(Al, Mo)-codoped t-HfO2 (P42/nmc) with dopants on 6.25% and 3.12% of cation sites, respectively, zero stress, one Hf29Al2MoO64 special quasirandom structure (SQS) by LDA (remark: not checked against measurements; the tetragonal cell is distorted, and is tetragonal only on average; the atoms moved further after the cell was relaxed, which leaves some stress) → theoretical band gap (counting any defect levels) 2.35 eV
uncovered Cu(111) surface, reaction ZnEt* → Zn* + Et* (further dissociation; following ZnEt2 → ZnEt* + Et*; the grafted Zn is bonded to three Cu of the surface), surface cell area 0.88 nm² by rev-vdW-DF2//r2SCAN+rVV10 (remark: not checked against measurements; other bonds change too) → reaction energy 0.67 eV
SiH3Cl(ads) → SiH2Cl(ads) + H(ads) over O-precovered (13.4 per nm²) Ru/Si-terminated RuSi(110) of the CsCl type, 0.97 nm² surface supercell by r2SCAN+rVV10//rev-vdW-DF2 (remark: the same calculation in rev-vdW-DF2 missed its lab check on clean surfaces' barriers; the surface itself rearranges; the layer rearranges into a lower form than its reference; it may split as it lands; the layer has a lower arrangement that the search missed; counts from the reactant's rearranged layer; may include a further rebuilding of the surface) → activation barrier from the adsorbed reactant 1.55 eV
hydroxylated monoclinic HfO2(-111), with 2.3 terminal OH and 2.3 bridging OH per nm², band of the wag of CH2 bonded to two C (one mode per cell) at the reacting site after the step O-H* + Si(nPr)Cl3 → O-Si(nPr)Cl2* + HCl, 1.3 nm² cell by rev-vdW-DF2 (remark: such values missed their lab check in r2SCAN+rVV10; the product may have lower forms) → harmonic wavenumber 1312 cm-1
amorphous In-Ga-Zn oxide (In:Ga:Zn = 1:1:4), O atom (neighbours Ga at 1.87 Å (which has 4 O), Zn at 1.94 Å (4 O), In at 2.13 Å (5 O); 2.86 Å from the defect) at an O vacancy (charge +2; the missing O was bonded to 1 In and 2 Zn; nearest metals Zn at 1.9 Å, Zn at 2.2 Å, Zn at 2.6 Å, In at 3.0 Å and In at 3.4 Å), 1 eV broadening, energy scale calibrated to ZnO's measured peak by r2SCAN with half a core hole (remark: such values missed their lab check; a learned potential made the glass) → onset of the O K-edge absorption (where the cross-section reaches 0.25 Mb) 531.30 eV, centroid of the O K-edge absorption (over 528 to 548 eV) 538.67 eV, peak energy of the O K-edge absorption (1st of 3 peaks) 534.9 eV, peak energy of the O K-edge absorption (2nd of 3 peaks) 536.7 eV, peak energy of the O K-edge absorption (3rd of 3 peaks) 544.5 eV
amorphous In-Ga-Zn oxide (In:Ga:Zn = 1:4:1), In atom (bonded to 5 O at 2.05 to 2.44 Å), defect-free, quenched sample 7 by r2SCAN with semicore states (remark: such values missed their lab check, which had only other elements; a learned potential made the glass) → quadrupole coupling C_Q of ¹¹⁵In -310 MHz
pristine W(110) slab, band of the scissor of CH2 bonded to C and S (one mode per cell) at the reacting site after the step EtSH → SEt* + H* (EtSH dissociates at a bond to H), 1.1 nm² supercell by PBEsol (remark: such values missed their lab check in r2SCAN+rVV10; the product may have lower forms) → harmonic wavenumber 1380 cm-1
bare (110)-oriented surface of rutile-structured TiO2, O atom (in OH; bonded to H, and to Ti of the surface) of the adsorbed product of the step H2O → OH* + H* (H2O dissociates at a bond to H), θ = 0.87 nm⁻² by PBEsol ΔSCF on r2SCAN+rVV10 geometries (remark: the product may have lower forms) → core-level O 1s binding energy (from the vacuum level of the adsorbate-free surface, calibrated to one measured line) 537.04 eV, core-level O 1s binding-energy shift (relative to the substrate's own line) 0.93 eV
elementary step HfCl4(ads) + SiCl3(ads) → HfCl3(ads) + SiCl4(ads) on Si-terminated HfSi(210) (b < c < a axis setting) by harmonic transition-state theory on r2SCAN+rVV10//rev-vdW-DF2 (remark: the same calculation in rev-vdW-DF2 missed its lab check on barriers; further bonds break past the saddle) → log10 of the forward rate constant in s⁻¹ (200 °C, per site at unit coverages) -9.6, log10 of the forward rate constant in s⁻¹ (300 °C, per site at unit coverages) -5.4, log10 of the forward rate constant in s⁻¹ (400 °C, per site at unit coverages) -2.5, log10 of the backward rate constant in s⁻¹ (300 °C, per site at unit coverages) 13.1
gaseous Mo(PMe3), name: (trimethylphosphine)molybdenum by PBE0-D3(BJ)//ωB97X-D3(BJ) (remark: not checked against measurements; a ground state's spin is unsure) → adiabatic electron affinity (the anion is in loosely held pieces) 0.10 eV
interstitial O near SiO2 on the (0001) and (000-1) faces of 4H-SiC, 3.1 Å into the amorphous SiO2 from interface 1, the Si face, (0001), of 4H-SiC against SiO2, bonded to 1 O + 1 Si at charge 0, bonded to 2 Si at charge -2 by HSE06 (remark: one site in one model; a metastable level; this method missed its lab check) → transition level above valence band of 4H-SiC (0/-1) 1.64 eV, transition level below conduction band of 4H-SiC (0/-1) 1.49 eV, transition level above valence band of amorphous SiO2 (0/-1) 3.94 eV, transition level below conduction band of amorphous SiO2 (0/-1) 3.53 eV, transition level above valence band of 4H-SiC (-1/-2) 1.16 eV, transition level below conduction band of 4H-SiC (-1/-2) 1.98 eV
triniobium aluminide [Pm-3n], suspended 0.46 nm diameter [110]-oriented nanowire, 7 atoms/cell, cell formula Al2Nb5 by r²SCAN (remark: this method missed its lab check on elements' work functions; magnetic here, unlike the bulk, perhaps spuriously; counted from a Fermi level inside its gap) → work function 3.81 eV
amorphous Ga-Zn oxide (Ga:Zn = 1:1), O atom (bonded to 1 Ga and 2 Zn; 2.52 Å from the defect) at interstitial H (charge -1; as H on metal; nearest metals Ga at 1.6 Å, Zn at 2.2 Å, Ga at 2.5 Å, Zn at 2.9 Å and Zn at 3.0 Å) by r²SCAN (remark: not checked against measurements; a learned potential made the glass; usually not the lowest form at this charge; without the cell's charged background, about 0.2 eV higher per unit of positive charge; with the core hole its sign may differ) → initial-state O 1s binding-energy shift (relative to its element's mean in the defect-free film) -0.76 eV, initial-state O 1s binding-energy shift (relative to the same atom without the defect) -0.11 eV
zinc blende Zn0.67Mg0.33O doped with La on 8.33% of cation sites, charge-compensated by cation vacancies on 4.17% of cation sites, zero stress, one Zn26Mg16La4O48 special quasirandom structure (SQS) by HSE06 on r2SCAN+rVV10 geometries (remark: not checked against measurements) → highest filled level relative to the wurtzite phase's (aligned at the anions) -0.08 eV, lowest empty level relative to the wurtzite phase's (aligned at the anions) -0.06 eV
Ni(CH2CHCH2)2* → Ni(CH2CHCH2)* + CH2CHCH2* step on Si-terminated NiSi2(111) already holding 5.2 CH3* per nm², 1.15 nm² surface supercell by rev-vdW-DF2 (remark: this method missed its lab check on clean surfaces' barriers; the barrier may be too high, as the path starts above the reactants' lowest state; the saddle has no imaginary mode on a rigid slab) → activation barrier from the adsorbed reactant 0.43 eV, energy of the transition state relative to the gas-phase reactant -1.19 eV, energy of the transition state less that on the clean surface, both relative to the gas 1.54 eV
cubic gallium monophosphide, V_Ga-H_i complex, charge -2, atom: Ga with 4 P at 2.31 to 2.39 Å, 3.8 Å from the defect by r2SCAN ΔSCF (remark: such values missed their lab check, which had only other elements; one k-point can split like atoms by about 0.3 eV) → core-level Ga 2p binding-energy shift (relative to the perfect crystal) -0.76 eV, initial-state part of the Ga 2p shift (relative to the perfect crystal) -0.75 eV, final-state (screening) part of the Ga 2p shift (relative to the perfect crystal) -0.01 eV
amorphous Ga2O3, O atom (neighbours Ga at 1.85 Å (which has 5 O), Ga at 1.87 Å (4 O), Ga at 1.91 Å (3 O); 5.02 Å from the defect) at an O vacancy holding one H (charge 0; as H on metal; the missing O was bonded to 3 Ga; nearest metals Ga at 1.9 Å, Ga at 2.1 Å, Ga at 2.1 Å, Ga at 3.1 Å and Ga at 3.6 Å) by LAK on r2SCAN geometries (remark: not checked against measurements; a learned potential made the glass; this form is never the stable one in HSE06) → isotropic ¹⁷O hyperfine coupling -113 MHz, principal ¹⁷O hyperfine value (smallest in size) -103 MHz, principal ¹⁷O hyperfine value (middle in size) -104 MHz, principal ¹⁷O hyperfine value (largest in size) -133 MHz
amorphous In-Ga-Zn-O (In:Ga:Zn = 2:1:3), O atom (bonded to 2 In and 3 Zn; to 1 In and 3 Zn without the defect; 3.54 Å from the defect) at an O vacancy holding one H (charge +1; as H on metal; the missing O was bonded to 1 Ga and 3 Zn; nearest metals Zn at 1.8 Å, Zn at 2.0 Å, Zn at 2.3 Å, Ga at 2.9 Å and Zn at 3.4 Å) by r²SCAN (remark: such values missed their lab check; a learned potential made the glass) → quadrupole coupling C_Q of ¹⁷O 1.62 MHz, field-gradient asymmetry η 0.66
SiHI2 on Si-terminated tetragonal MoSi2(112) with 2.4 (CH3)3CN nm⁻² preadsorbed, 1.65 nm² surface supercell by r2SCAN+rVV10//rev-vdW-DF2 (remark: the same calculation in rev-vdW-DF2 missed its lab check on clean surfaces) → formation energy (against HI(g), SiH4(g) and H2(g)) -2.38 eV
2×1-reconstructed clean Si(001) surface at +3.0% biaxial in-plane strain, reaction Bi (second layer) + Si (top layer) → Bi (top layer) + Si (second layer) (direct exchange between the top two layers; the two bonded atoms swap places directly, with no adatom or vacancy to help), surface cell area 2.51 nm² by HSE06-D3(BJ)//r2SCAN+rVV10 (remark: not checked against measurements; a bare dimer is flat rather than buckled in some state; its electronic state is in doubt; on this stretched face a flat dimer may be lower) → activation barrier (from an intermediate) 0.76 eV, reverse barrier 1.85 eV
C2 dissociation (C2* → 2 C*) on the mixed Si/Ti termination of Ti5Si3(0001) by r2SCAN+rVV10//rev-vdW-DF2 (remark: the same calculation in rev-vdW-DF2 missed its lab check; run without spin, with rev-vdW-DF2's change with spin added; the program warned about an electronic state; an adsorbed atom has sunk below the surface) → activation barrier from the adsorbed reactant 0.42 eV
hydrolytic Si–F scission in Si(OH)3-F by H3O⁺ under acidic aqueous conditions, no explicit water beyond the model, etchant concentration 1 mol·L⁻¹, associative mechanism by DLPNO-CCSD(T)/CBS//B3LYP-D4 plus ωB97M-V/SMD solvation (remark: this method missed its lab check; the change with temperature is unreliable; with so few waters the barrier may be far off) → log10 of the Eyring rate per bond in s⁻¹ (80 °C, 1 mol/L of etchant) -10.9, log10 of the Eyring rate per bond in s⁻¹ (160 °C, 1 mol/L of etchant) -7.7
a-TiSi2O6, one Ne atom, at one cell's bottleneck, in a ring of 3 Ti, 4 Si and 7 O atoms, centred 2.22 Å from the nearest atom of the undisturbed glass, closest contact Ne to O 2.40 Å by r2SCAN on r2SCAN+rVV10 geometries (remark: not checked against measurements; a learned potential made the glass; counted from a lower form of the glass) → barrier to diffusion (highest point of the easiest path through the glass, relative to the lowest site) 0.55 eV
Sn_Si near the SiO2/Si3N4 interface, layer: amorphous SiO2, distance from interface 2: 1.2 Å, bonded atoms: 1 N + 3 O by r²SCAN (remark: one site in one model; the same calculation in HSE06 missed its lab check) → effective correlation energy U (charge -1) 0.39 eV
AlP [F-43m], in shear on (111) along [1-10], other stresses relaxed by PBEsol → true shear stress (at 21% shear strain) 5.97 GPa, true shear stress (at 24.5% shear strain) 6.39 GPa, true shear stress (at 28% shear strain) 6.55 GPa, true shear stress (at 31.5% shear strain) 6.48 GPa, true shear stress (at 35% shear strain) 6.15 GPa
titanium monoaluminide [P4/mmm], L1₀, constrained uniaxial strain normal to (110), lateral strains zero by r²SCAN (remark: past the first instability in r2SCAN) → strain energy (at 12% tensile strain) 114.8 meV/atom, strain energy (at 15% tensile strain) 166.7 meV/atom, strain energy (at 18% tensile strain) 223.6 meV/atom, strain energy (at 21% tensile strain) 284.0 meV/atom, strain energy (at 24% tensile strain) 346.2 meV/atom, strain energy (at 27% tensile strain) 409.2 meV/atom
sublimation 1/2 Nb2(OiPr)8(OMe)2(s) → NbC13H31O5(g), hypothetical P-1 molecular crystal with the packing of its Ta counterpart, primitive cell with Z = 1 by PBE0-D4//rev-vdW-DF2 (remark: the same calculation in rev-vdW-DF2 missed its lab check on differences between like compounds) → static sublimation energy (no vibrations) 124.3 kJ/mol, sublimation enthalpy at 298 K 120.4 kJ/mol
wet chemical oxidation of the Si-Ge bond in SiGe (cluster model Si(OH)2F-GeH3) by HO2⁻ in water, 3 more waters included explicitly, 1 mol dm⁻³ etchant, oxidation proceeds stepwise by PBE0-D3(BJ)/SMD//B3LYP-D4 (remark: this method missed its lab check; the vibrations don't confirm a saddle; ωB97M-V's barriers for Ge and SiGe are far above those from measured etch rates) → Gibbs energy barrier at 25 °C (largest rise from the reactants or any minimum reached first) 35.5 kJ/mol, log10 of the Eyring rate per bond in s⁻¹ (25 °C, 1 mol/L of etchant) 6.6
tantalum(III) nitride [P-62m], Pd_Ta center, lowest-energy inequivalent site by PBEsol on r2SCAN geometries (remark: not checked against measurements; may not be converged with the cell's size) → solution energy (against bulk Pd and bulk Ta) 3.63 eV
α-cristobalite SiO2(101) with a single-silanol density of 4.9 nm⁻², band of the Si-O stretch of OH bonded to Hf and Si (one mode per cell) at the reacting site after the step O-HfI3* + NH3 → O-HfI2(NH2)* + HI (earlier: HfI4 binds at O-H and loses I as HI), 1.6 nm² supercell by r2SCAN+rVV10 (remark: the product may have lower forms) → mean length of the stretching bonds 1.673 Å, Cartesian force constant between the bond's two atoms (along the bond) 18.8 eV/Å²
polar o-Hf0.5Zr0.5O2 with 6.25% of the cations replaced by Ba and 3.12% of the O sites left vacant as compensation, (001) layer strained biaxially by 0%, random alloy modelled by a single Hf15Zr15Ba2O62 SQS, no domain walls, long axis as 1 and polarization direction as 3, fluorite taken as the nonpolar reference by PBEsol (remark: not checked against measurements) → elastic constant C11 336 GPa, elastic constant C22 314 GPa, elastic constant C33 325 GPa, elastic constant C23 104 GPa, elastic constant C13 103 GPa, elastic constant C12 125 GPa
monoclinic zirconium(IV) oxide, Si_Zr-Ta_Zr complex, lowest-energy configuration for each charge state by HSE06 (remark: not checked against measurements) → lowest principal value of the elastic dipole (positive if it expands the crystal) (charge -1, Fermi level at the valence band top) -6.5 eV, middle principal value of the elastic dipole (positive if it expands the crystal) (charge -1, Fermi level at the valence band top) 3.0 eV, highest principal value of the elastic dipole (positive if it expands the crystal) (charge -1, Fermi level at the valence band top) 7.6 eV